First-principles data

When F₇GeY in P2₁/c, monoclinic is calculated with r2SCAN, the electronic contribution to the dielectric constant is 2.19, the lattice contribution to the static dielectric constant is 4.35, the refractive index (RI) is 1.48, the Δn is 0.009, the below-bandgap Fresnel reflectance is 0.038 and the αel is 7.96 Å³ per formula unit.

When CO₃Zn in Pnma, orthorhombic (temp. 600 K) is calculated with r2SCAN, the κL,a is 1.8 W m-1 K-1, the b-axis lattice thermal conductivity is 1.9 W m-1 K-1 and the lattice thermal conductivity κl in the c direction is 1.9 W m-1 K-1.

We ran r2SCAN on AsCdPSi in I2₁2₁2₁, orthorhombic and found that its F_vib including zero-point energy at 50 K is 42 meV atom⁻¹, its F_vib including zero-point energy at 100 K is 38 meV atom⁻¹, its F_vib including zero-point energy at 200 K is 21 meV atom⁻¹, its F_vib including zero-point energy at 298 K is -5 meV atom⁻¹, its F_vib including zero-point energy at 600 K is -126 meV atom⁻¹ and its F_vib including zero-point energy at 1000 K is -345 meV atom⁻¹.

When free carriers (electrons) in AlInS₂Se in Cmc2₁, orthorhombic is calculated with r²SCAN + spin-orbit coupling, the thermopower S with 1e+18 carriers/cm³ at 300 K is -342 uV/K, the thermopower S with 1e+19 carriers/cm³ at 300 K is -160 uV/K, the thermopower S with 1e+20 carriers/cm³ at 300 K is -67 uV/K and the thermopower S with 1e+21 carriers/cm³ at 300 K is -43 uV/K.